Calculated properties

Q: What does r2SCAN+rVV10 give for Hg5Cd3Se4 (P3m1)?
A: The width of the energy window where the principal components of Re ε differ in sign is 0.11 eV, the chroma C* is 13, the L* is 67, the colour coordinate a* is 9, the yellowness (b*) is -9 and the minimum plasma frequency over polarization directions is 0.61 eV.

Q: What does r2SCAN meta-GGA give for TaWSi₄ (P4/mmm, #123)?
A: The width of the energy window where the principal components of Re ε differ in sign is 0.00 eV, the chroma C* is 4, the L* is 75, the colour coordinate a* is -4, the yellowness (b*) is -2 and the minimum plasma frequency over polarization directions is 2.46 eV.

Task: estimate the r2SCAN meta-GGA result for Heusler Au₂ZrIn.
Answer: width of the energy window where the principal components of Re ε differ in sign 0.00 eV, chroma C* 3, L* 81, colour coordinate a* 1, yellowness (b*) 3 and minimum plasma frequency over polarization directions 5.30 eV

Q: What does r2SCAN meta-GGA give for Sr₂AlSn₅ (P4/mmm, #123)?
A: The width of the energy window where the principal components of Re ε differ in sign is 0.00 eV, the chroma C* is 0.00, the L* is 92, the colour coordinate a* is 0.00, the yellowness (b*) is 0.00 and the minimum plasma frequency over polarization directions is 6.00 eV.